First-principles data

Q: What does CCSD(T)//ωB97X-D3(BJ) give for the gas-phase electron-impact dissociative ionization SiF2(NH3) + e⁻ → F⁺ + SiF(NH3) + 2e⁻ (remark: not checked against measurements)?
A: The thermochemical onset at 0 K is 23.84 eV.

Q: What does r2SCAN+rVV10 give for an NbOI2-type monolayer of NbOI2 in its polar form (doped by two symmetric gates, carriers at 300 K, atoms held fixed) (remark: not checked against measurements; rough if the carriers fill a light pocket)?
A: The EF relative to the VBM (ps = 10×10¹³ cm⁻²) is -40 meV, the EF relative to the VBM (ps = 3×10¹³ cm⁻²) is 3 meV, the EF relative to the VBM (ps = 1×10¹³ cm⁻²) is 36 meV, the Fermi level position with respect to the CBM for 1×10¹³ electrons/cm² is 7 meV and the Fermi level position with respect to the CBM for 3×10¹³ electrons/cm² is 56 meV.

Q: What does PBE0-D3(BJ)//ωB97X-D3(BJ) give for the gas-phase DEA reaction MoBr2(CO)2 + e⁻ → MoBr(CO)2 + Br⁻ (remark: not checked against measurements; a ground state's spin is unsure)?
A: The thermochemical onset at 0 K is 0.21 eV.

Q: What does r2SCAN+rVV10 give for an inhibitor layer of pyridine (bound by pyridine → C5H4N* + ½ H2) on bare Pt(111) surface (slab cell with a surface area of 1.67 nm²) (remark: this method missed its lab check on layers' densities and losses)?
A: The areal density at saturation (limit: no sites left, or further molecules bound more than 1.1 eV less strongly than the first) is 4.2 molecules per nm².

Q: What does DFT-LDA give for rutile TiO2 with 2 Al for Ti and 1 O vacancy in 16 formula units (lowest arrangement found, (101) film clamped to the lattice of MoO2, space group P1, the ideal rutile cell's axes, single domain at 0 K and fixed strain) (remark: the same calculation in r2SCAN+rVV10 missed its lab check; the rutile cell can't hold a distortion that may lower it; for one orientation of the dopants; seems to include a switch that may be irreversible; the cell is polar, so this may be a frozen ferroelectric's response; r2SCAN+rVV10 missed a lab check of how strain shifts anatase's soft mode; undoped rutile TiO2 comes out much too soft)?
A: The out-of-plane polarization change ΔP⊥ under a field of 1 MV/cm applied in the softer sense is 19.77 μC/cm² and the capacitive energy density at 1 MV/cm (E ⊥ film plane, softer bias direction) is 8.11 J/cm³.

Task: estimate the CCSD(T)//ωB97X-D3(BJ) result for the gas-phase dissociation AlClBr2 → AlBr2 + Cl (remark: not checked against measurements).
Answer: bond dissociation energy at 0 K 4.90 eV

Task: estimate the r2SCAN with HSE06 band edges result for gallium on the silicon site in zincblende GeSi (dopant-favourable growth limit, (Δμ_Ga, Δμ_Si) = (0, 0) eV with respect to the elements) (remark: not checked against measurements).
Answer: defect formation energy of the -1 charge state for EF at the valence band edge 0.56 eV and defect formation energy at mid-gap 0.01 eV

Task: estimate the rev-vdW-DF2 result for cleavage of adsorbed cyclo[CH(SiCl)CHCHCHCH] into adsorbed cyclopentadienyl and adsorbed SiCl on the Si-terminated NbSi2(10-12) surface (remark: the barrier may be too low, as DFT didn't follow the whole path).
Answer: r(Si···C) of the scissile bond in the transition structure 2.68 angstrom, ν‡ (magnitude of the imaginary frequency, fixed slab) 105 cm⁻¹, net QTAIM charge on the adsorbate in the transition state -0.74 e and ZPE correction to the forward barrier -0.02 eV

Q: What does r2SCAN meta-GGA give for the Cu vacancy on Al/Cu-terminated C2/m CuAl(20-1) (top atoms shifted to the lowest form found in the cut's own cell, cell with β = 125°) (remark: not checked against measurements; this form of the face wouldn't be stable in equilibrium)?
A: The Vineyard prefactor for hopping along [0-10] is 19 THz and the modulus of the imaginary normal-mode frequency at the saddle-point configuration, jump along [0-10] is 1.5 THz.

Q: What does r2SCAN+rVV10 give for a 5-atom Cu cluster on Si(100)-(2×1), with one NH2 and one H on each dimer, and every NH2 on the same side of the row (unreacted with the surface) (remark: this method missed its lab check; an atom lies within the surface; may include a change of the surface itself; rests on an intact structure that is metastable against reacting with the surface)?
A: The energy of the heaped or upright form less the flat-lying form is -0.12 eV.

Task: estimate the optB88-vdW//r2SCAN+rVV10 result for the reaction Ru(EtCp)(dmpd) → Ru(dmpd)* + EtCp* (Ru(EtCp)(dmpd) = (2,4-dimethylpentadienyl)(ethylcyclopentadienyl)ruthenium) at a full inhibitor layer of butanal (bound by butanal → C4H7O* + ½ H2; 5.6 per nm²), less one molecule per cell, on bare TiN(100) (1.78 nm² cell) (remark: not checked against measurements; a structure isn't fully relaxed; a surface atom is drawn up, over an unknown barrier; from a constrained structure, not a true saddle; its electronic state is in doubt).
Answer: TS energy relative to separated reactants 5.93 eV, activation barrier from the adsorbed state 6.86 eV and ΔETS, inhibited minus uninhibited surface, each at its best site 5.74 eV

Task: estimate the r2SCAN+rVV10 result for (Sc, F)-codoped TiO2 in the α-PbO2 structure (2 Sc_Ti + 2 F_O in 8 f.u.) (fully optimized lattice, most stable atomic arrangement found) (remark: this method missed its lab check; these methods wrongly put other TiO2 phases below rutile; the α-PbO2-type cell's phonons weren't tested).
Answer: relative phase energy E − E(rutile) -32.5 meV per formula unit

Q: What does rev-vdW-DF2 with spin-orbit coupling give for an R-stacked bilayer of trigonal prismatic WSe2 with the top-layer anions directly above the bottom-layer metal atoms (site order bottom to top, uppercase = anion, symmetric double-gate doping, Tel = 300 K, fixed ions, ΔV = V_vac(top) − V_vac(bottom), each extrapolated to the midplane of the outermost atoms) (remark: the same calculation in r2SCAN+rVV10 missed its lab check)?
A: The ΔV at nh = 3×10¹³ cm⁻² is -15.1 mV, the ΔV at nh = 1×10¹³ cm⁻² is -24.4 mV, the ΔV at nh = 0.3×10¹³ cm⁻² is -38.4 mV, the potential step at zero carrier density is -53.0 mV, the electrostatic potential step at ne = 0.3×10¹³ cm⁻² is -48.2 mV and the electrostatic potential step at ne = 1×10¹³ cm⁻² is -38.6 mV.

Task: estimate the ωB97M-V//ωB97X-D3(BJ) result for the gas-phase dissociation AlMe2(OSiH3) → AlMe2 + SiH3O (remark: not checked against measurements).
Answer: bond dissociation energy at 0 K 5.95 eV

Task: estimate the r2SCAN meta-GGA result for an O atom (neighbours Ga at 1.94 Å (which has 3 O), Zn at 1.94 Å (5 O), In at 2.18 Å (6 O), In at 2.20 Å (6 O); 3.75 Å from the defect) at an O vacancy holding one H (charge -1; as H on metal; the missing O was bonded to 1 In, 2 Ga and 1 Zn; nearest metals Ga at 2.0 Å, Zn at 2.0 Å, Ga at 2.2 Å, In at 2.4 Å and Zn at 3.3 Å) in glassy InGaZnO4 (remark: such values missed their lab check; a learned potential made the glass; it may ionize in a larger cell; metals trap two of the electrons, and in HSE06 such forms are almost never as stable as charge +1).
Answer: ¹⁷O quadrupole coupling constant (C_Q) -2.32 MHz and η (EFG) 0.61

Task: estimate the PBEsol ΔSCF on r2SCAN+rVV10 geometries result for a surface Ru atom (bonded to H, 6 Al and 4 Ru; level with the adsorbate-free surface's top heavy atom) beside reacted RuCp2 (split into C10H9Ru (on Al and Ru) and H (on Ru)) on bare (110) face of RuAl (coverage 1.00 × 10¹⁴ cm⁻²) (remark: its lab check passed, but had no case like this; other products may be lower).
Answer: Ru 3d5/2 binding energy shift relative to the substrate peak -0.08 eV

Q: What does r2SCAN+rVV10//rev-vdW-DF2 give for the dissociation of SiH* into H* and Si* on Si-terminated C54 TiSi2(111) (remark: the same calculation in rev-vdW-DF2 missed its lab check)?
A: The ETS − EIS, with the adsorbed reactant as initial state is 0.41 eV.

Task: estimate the r2SCAN+rVV10 result for WCl5 adsorbed on amorphous SiO2 with 4.1 Si-CH3 per nm² (coverage 0.69 per nm², intact) (remark: not checked against measurements; one small patch, and a learned potential made the glass).
Answer: adsorption energy E_ads (negative = exothermic) -0.58 eV

Q: What does DD-PBE0 give for self-trapped holes (a peroxide at charge +2) in amorphous In-Ga oxide (In:Ga = 1:1) (on atoms within a few Å of an O site at the top of the valence band, originally bonded to In at 2.00 Å, In at 2.04 Å) (remark: a learned potential made the glass; not checked against measurements, and a related check on crystals missed; a single hole may be bound too weakly; one site in one model)?
A: The (+/0) CTL below the CBM is 2.17 eV and the (+/0) CTL above the VBM is 1.28 eV.

Q: What does harmonic transition-state theory on r2SCAN+rVV10//rev-vdW-DF2 give for the reaction CH3CH2OH* + F* → CH3CH2O* + HF* on Rh(111) (remark: the same calculation in rev-vdW-DF2 missed its lab check on barriers; the slab's lower magnetic state isn't used)?
A: The lg(k_rev/s⁻¹) at 300 °C, site-normalised, unit coverages is 11.4.

Task: estimate the RPBE on rescaled rev-vdW-DF2 geometries result for Ga_Cu in CuAl2(001) (θ phase, Al-terminated, site depth 3.5 Å) (remark: the same calculation in rev-vdW-DF2 missed its lab check on pure metals).
Answer: energy change on replacing one copper atom with gallium drawn from gaseous GaH3 less 3/2 H2, the removed atom going to solid copper -0.33 eV

Task: estimate the optB88-vdW on rev-vdW-DF2 geometries result for an ordered monolayer of the carboxylic acid C11H5F17O2 (R-COOH → RCOO* + ½ H2, R = 1H,1H,2H,2H-perfluorodecyl) on bare W(110) (3.54 molecules per nm², 1 per cell) (remark: not checked against measurements; noisy by about 0.05 eV).
Answer: WF of the uncoated surface 5.06 eV

Task: estimate the r2SCAN meta-GGA result for polar orthorhombic (Pca21) ZrO2 with Y on 12.5% of the cation sites and Mo on 6.25% of the cation sites (stress-free, one quasi-random Zr26Y4Mo2O64 cell, uniform polarization reversal through the tetragonal structure) (remark: not checked against measurements).
Answer: total energy change on polarization reversal with the dopant configuration frozen -2.8 meV per formula unit and ½ΔP on switching, c-axis component 41.7 μC/cm²

Task: estimate the RPBE//rev-vdW-DF2 result for CH3NHCCH2(ads) → CH2CNHCH2(ads) + H(ads) on the Ru(0001) surface.
Answer: ETS − EIS, with the adsorbed reactant as initial state 0.86 eV

Task: estimate the r2SCAN+rVV10 result for antipolar Hf0.5Zr0.5O2 (orthorhombic, Pbca, No. 61) with cation-site occupancies of 6.25% Gd and 3.12% Ce and a compensating O-site vacancy fraction of 1.56% (0 GPa, Zr15Hf14Gd2CeO63 quasirandom supercell, single configuration).
Answer: average effective coordination number of Gd 6.9, d_mean(Gd), bond length 2.310 angstrom, average effective coordination number of Hf 6.8, d_mean(Hf), bond length 2.133 angstrom, average effective coordination number of Zr 6.7 and d_mean(Zr), bond length 2.148 angstrom

Task: estimate the r2SCAN (VASP) result for Heusler Pd2ZrAl (space group Fm-3m) (remark: not checked against measurements; the lattice has imaginary phonons at 295 K in one or more functionals).
Answer: AFS (sum of spin-up and spin-down) 27.3 Å⁻², Fermi velocity averaged over the Fermi surface 4.82 ×10⁵ m/s and N(EF) 0.634 states/(eV atom)

Q: What does r2SCAN meta-GGA give for an In atom (neighbours O at 2.12, 2.17, 2.17, 2.20, 2.21 and 2.24 Å; nearest metal Zn at 3.02 Å) in amorphous indium-zinc oxide (2:1 In:Zn) (pristine structure from quench run 1) (remark: not checked against measurements; a learned potential made the glass)?
A: The initial-state contribution to the In 1s binding energy shift from the average over In atoms in the defect-free film is -0.29 eV.

Q: What does rev-vdW-DF2 give for the surface reaction Al(N(CH3)2)2Cl(ads) → Al(N(CH3)2)2(ads) + Cl(ads) on CoAl(110) with mixed Al/Co termination (remark: the barrier may be far too high, as the path may not begin at the reactant's lowest pose)?
A: The r(Al···Cl) of the scissile bond in the transition structure is 2.59 angstrom, the ν‡ (magnitude of the imaginary frequency, fixed slab) is 35 cm⁻¹, the net QTAIM charge on the adsorbate in the transition state is -0.25 e and the ZPE correction to the forward barrier is -0.06 eV.

Task: estimate the r2SCAN-D4/SMD//B3LYP-D4 result for the aqueous cleavage of the P-O bond of [PH(O)2-OCH2CH3]⁻ by OH⁻ (1 M etchant, 3 more waters treated explicitly, associative channel) (remark: this method missed its lab check; in ωB97M-V/SMD it lies below a neighboring minimum, so is no barrier from that side; continuum solvation is poor at so high a charge).
Answer: Gibbs energy of activation Δ‡G for TS1 measured from the isolated reactants (formation of the P-O bond, 25 °C) 111.6 kJ mol⁻¹ and Gibbs free energy of TS2 (P–O bond cleavage with H transfer) relative to the separated reactants at 25 °C 110.4 kJ mol⁻¹

Task: estimate the PBEsol ΔSCF on r2SCAN+rVV10 geometries result for a surface Hf atom (bonded to 5 O, and to 2 F of the adsorbate; 0.8 Å below the adsorbate-free surface's top heavy atom) beside reacted WF6 (split into F5W (on Hf and O) and F (on Hf)) on clean monoclinic HfO2(-111) surface (coverage 0.76 × 10¹⁴ cm⁻²) (remark: its lab check passed, but had no case like this; other products may be lower; less sure for a transition metal in a compound).
Answer: Hf 4f7/2 binding energy shift relative to the substrate peak 0.54 eV

Task: estimate the r2SCAN+rVV10 result for Hf0.25Zr0.75O2 in the tetragonal P42/nmc phase with 3.12% germanium substitution on the cation sublattice (0 GPa, Zr24Hf7GeO64 quasirandom supercell, single configuration) (remark: this method missed its lab check).
Answer: mean static k value at fixed strain 46.0, lowest principal low-frequency permittivity at constant strain, electronic plus ionic 18.7, intermediate principal value of the clamped static dielectric tensor 59.4 and maximum principal value of the clamped static dielectric tensor (constant strain) 60.1

Q: What does B3LYP-D4/C-PCM give for the aqueous cleavage of the Al-O bond of [Al(OH)3-OSi(OH)3]⁻ (a cluster model of a silicate of Al) by HF (3 further explicit waters, etchant at 1 mol/L, a path on which the metal first binds the new group) (remark: this method missed its lab check; the metal has fewer neighbors than in many solids, so may react far more easily than its film; the metal may hold too few waters; ωB97M-V's barriers on metals are below measured ones; forms with a further bridge, which can be much lower, were left out)?
A: The free energy rise between the two structures that determine the ωB97M-V barrier (25 °C) is 67.9 kJ mol⁻¹.